Calculated properties

At the DFT-PBEsol level, tetragonal zinc silicate (No. 139) (remark: doubtful) shows a hole mass (harmonic mean over directions) of 1.859 m_e.

According to DFT-PBEsol, orthorhombic zirconia (No. 29) has a hole mass (harmonic mean over directions) of 1.928 m_e.